According to r2SCAN (VASP, unrelaxed), the P_Si defect coordinated to 2 Ge and 2 Si at site 1 in plane 4 of Si$_{0.5}$Ge$_{0.5}$/a-Ti$_{0.62}$(Si,Ge)0.38 junction sample 1 has an E$_{seg}$ relative to the bulk of -0.454 eV and a change in electron barrier height (ΔΦ$_{B}$,n) of -0.793 eV.
At the r2SCAN (VASP, relaxed) level, Se_Si at the a-Ti$_{0.50}$(Si,Ge)0.50/Si$_{0.5}$Ge$_{0.5}$ interface (wide sample 1, layer 2, site 1, nearest neighbors: 3 Ge, 1 Si) shows an E$_{seg}$ relative to the bulk of -1.55 eV, a change in electron barrier height (ΔΦ$_{B}$,n) of -0.328 eV and a ΔV on dopant incorporation of 2.60 Å³.
At the PET-MAD (a learned potential, unrelaxed) level, the Sb_Si defect at film site 1 of Si/a-Ti$_{0.50}$Si$_{0.50}$ interface sample 11 (coordination environment: 6 Ti, 2 Si) shows an E$_{seg}$ relative to the bulk of 0.349 eV.
At the PET-MAD (a learned potential, unrelaxed) level, C at void site 1 (no neighbors) in the film of an a-Ti$_{0.50}$(Si,Ge)0.50/Si$_{0.5}$Ge$_{0.5}$ contact (sample 17) shows an E$_{seg}$ relative to the bulk of 2.56 eV.
According to r2SCAN (VASP, relaxed), the Sb-on-Si defect in atomic layer 4 (site 2, next to 4 Si atoms) of the Si/amorphous Pt$_{0.50}$Si$_{0.50}$ junction, sample 1 has an E$_{seg}$ relative to the bulk of -0.592 eV, a change in electron barrier height (ΔΦ$_{B}$,n) of -1.10 eV and a ΔV on dopant incorporation of 7.86 Å³.
At the HSE06 with spin–orbit coupling level, the B-for-Ge substitution at plane 4, site 3 (3 Ge + 1 Si coordination) in a-Ti$_{0.50}$(Si,Ge)0.50-on-Si$_{0.5}$Ge$_{0.5}$ contact sample 3 shows an E$_{seg}$ relative to the bulk of -0.487 eV and a change in electron barrier height (ΔΦ$_{B}$,n) of 0.707 eV.
At the PET-MAD (a learned potential, unrelaxed) level, a-Ti$_{0.50}$Si$_{0.50}$/Si contact sample 4 with interstitial B in the film (site 2, neighbors: 1 Ti, 2 Si) shows an E$_{seg}$ relative to the bulk of 1.09 eV.
According to r2SCAN (VASP, relaxed), As_Si at the a-Ti$_{0.50}$(Si,Ge)0.50/Si$_{0.5}$Ge$_{0.5}$ interface (wide sample 1, layer 2, site 1, nearest neighbors: 3 Ge, 1 Si) has an E$_{seg}$ relative to the bulk of -0.975 eV, a change in electron barrier height (ΔΦ$_{B}$,n) of -0.177 eV and a ΔV on dopant incorporation of 1.84 Å³.
At the PET-MAD (a learned potential, unrelaxed) level, an amorphous Ti$_{0.62}$(Si,Ge)0.38 contact on Si$_{0.5}$Ge$_{0.5}$ (sample 3) with the Ge atom at site 3 of layer 1 (coordinated to 3 Ti, 1 Ge and 2 Si) replaced by S shows an E$_{seg}$ relative to the bulk of -1.50 eV.
According to HSE06 with spin–orbit coupling, Ga for Si in the film (site 1, with 4 Si as neighbours) at a contact of amorphous Ti0.33Si0.67 on Si, sample 4 has an E$_{seg}$ relative to the bulk of -1.10 eV and a change in electron barrier height (ΔΦ$_{B}$,n) of 0.266 eV.
At the r2SCAN (VASP, relaxed, cutoff ev: 450) level, silicon contacted by amorphous Ti$_{0.50}$Si$_{0.50}$ (wide sample 5) with C in place of Si at site 1 of plane 4 (4 neighboring Si atoms) shows an E$_{seg}$ relative to the bulk of -0.293 eV, a change in electron barrier height (ΔΦ$_{B}$,n) of 0.00861 eV and a ΔV on dopant incorporation of -15.6 Å³.
At the PET-MAD (a learned potential, unrelaxed) level, the In-on-Si defect in atomic layer 2 (site 1, next to 4 Si atoms) of the Si/amorphous Ti$_{0.50}$Si$_{0.50}$ junction, sample 16 shows an E$_{seg}$ relative to the bulk of -0.23 eV.